First-principles data

silver indium sulfide (P3m1), lattice fixed to that of AgInSe₂ / PBEsol / minimum optical phonon frequency ω_min at the Γ point (imaginary modes negative) 40.59 1/cm
AlAg₇ (Fmmm) / HSE06 / minimum optical phonon frequency ω_min at the Γ point (imaginary modes negative) 54.54 1/cm
Rh₆CrY (P4/mmm) / LDA / minimum optical phonon frequency ω_min at the Γ point (imaginary modes negative) 90.32 1/cm
Li₆AuCu₃ (C2) / SevenNet-l3i5 (machine-learned potential) / minimum optical phonon frequency ω_min at the Γ point (imaginary modes negative) 36.23 1/cm
Ag9Cu3Sn4 (Pm) / SevenNet-0 (machine-learned potential) / minimum optical phonon frequency ω_min at the Γ point (imaginary modes negative) 27.02 1/cm
Pt₅CoFe (R3m) / PET-OMat-S (machine-learned potential) / minimum optical phonon frequency ω_min at the Γ point (imaginary modes negative) 32.81 1/cm
CuMo₂Nb₃ (Cmmm) / MACE-MPA-0 (machine-learned potential) / minimum optical phonon frequency ω_min at the Γ point (imaginary modes negative) 84.43 1/cm
RePtSe2Te2 (P-3m1) / rVV10 / minimum optical phonon frequency ω_min at the Γ point (imaginary modes negative) 29.46 1/cm
BiSc₃N₂ (P6₃/mmc) / PET-OMat-S (machine-learned potential) / minimum optical phonon frequency ω_min at the Γ point (imaginary modes negative) 39.56 1/cm
SnZn₄Sr (F4̄3m) / PET-OMAD-S (machine-learned potential) / minimum optical phonon frequency ω_min at the Γ point (imaginary modes negative) 64.19 1/cm
BiY₂Se (Fd3̄m) / PET-OMat-S (machine-learned potential) / minimum optical phonon frequency ω_min at the Γ point (imaginary modes negative) 31.60 1/cm
Nb₂TaBa₄LiO₁₂ (I4/mmm) / MACE-MPA-0 (machine-learned potential) / minimum optical phonon frequency ω_min at the Γ point (imaginary modes negative) -167.4 1/cm
Cd₂MgSe₃ (P3m1) / PBEsol / minimum optical phonon frequency ω_min at the Γ point (imaginary modes negative) 29.68 1/cm
TiNbN (P4/nmm) / MACE-MPA-0 (machine-learned potential) / minimum optical phonon frequency ω_min at the Γ point (imaginary modes negative) 94.63 1/cm
Mo₂Cu₂O₇ (P1̄) / r2SCAN / minimum optical phonon frequency ω_min at the Γ point (imaginary modes negative) 52.37 1/cm
CuNiCo₂ (P4mm) / LDA / minimum optical phonon frequency ω_min at the Γ point (imaginary modes negative) 157.9 1/cm
orthopyroxene magnesium metagermanate, (001) plane strained biaxially by -2.25% / PET-OMAD-S (machine-learned potential) / minimum optical phonon frequency ω_min at the Γ point (imaginary modes negative) 41.43 1/cm
AlZr₃Te (Cmcm) / PBEsol / minimum optical phonon frequency ω_min at the Γ point (imaginary modes negative) 24.73 1/cm
SnTi₂PbO₆ (Fm3̄m) / SevenNet-l3i5 (machine-learned potential) / minimum optical phonon frequency ω_min at the Γ point (imaginary modes negative) -200.4 1/cm
CoBaS₂O₈ (R3̄) / MACE-MPA-0 (machine-learned potential) / minimum optical phonon frequency ω_min at the Γ point (imaginary modes negative) 76.88 1/cm
Pb3Zn2SeTe4 (R3m) / PET-OMat-S (machine-learned potential) / minimum optical phonon frequency ω_min at the Γ point (imaginary modes negative) -38.56 1/cm
RuMoGe (P6̄m2) / MACE-MPA-0 (machine-learned potential) / minimum optical phonon frequency ω_min at the Γ point (imaginary modes negative) 58.66 1/cm
ordered GaP₀.₄As₀.₄Sb₀.₂ (R3m) / GFN1-xTB (tight binding) / minimum optical phonon frequency ω_min at the Γ point (imaginary modes negative) 27.10 1/cm
Ti3MnPt12 (Im-3m) / PBEsol / minimum optical phonon frequency ω_min at the Γ point (imaginary modes negative) 76.85 1/cm
Ni₇Rh₂ (Fmmm) / SevenNet-l3i5 (machine-learned potential) / minimum optical phonon frequency ω_min at the Γ point (imaginary modes negative) 114.1 1/cm
AlNi₇ (Fm3̄m) / SevenNet-0 (machine-learned potential) / minimum optical phonon frequency ω_min at the Γ point (imaginary modes negative) 120.1 1/cm
HgAg₂SiSeTe₃ (Cm) / PBEsol / minimum optical phonon frequency ω_min at the Γ point (imaginary modes negative) 21.15 1/cm
SnZnRh₄Sc₂ (R3̄m) / PBEsol / minimum optical phonon frequency ω_min at the Γ point (imaginary modes negative) 114.0 1/cm
Y3O4Br (P4/mmm) / MACE-MPA-0 (machine-learned potential) / minimum optical phonon frequency ω_min at the Γ point (imaginary modes negative) -37.28 1/cm
PoBiBr (P3m1) / rev-vdW-DF2 / minimum optical phonon frequency ω_min at the Γ point (imaginary modes negative) 66.47 1/cm / energy at which optical absorption first reaches 10 per micrometre 1.560 eV / power reflection coefficient at 589 nm 49.11 % / refractive index at 589 nm 5.018 / optical constant k at λ = 589 nm 1.796 / refractive index at 193 nm 0.722
CaF2-type nickel disilicide, (001) plane strained biaxially by +1.5% / WC / minimum optical phonon frequency ω_min at the Γ point (imaginary modes negative) 302.3 1/cm
MgAgCuSiSe₂Te₂ (C2) / PET-OMat-S (machine-learned potential) / minimum optical phonon frequency ω_min at the Γ point (imaginary modes negative) 37.54 1/cm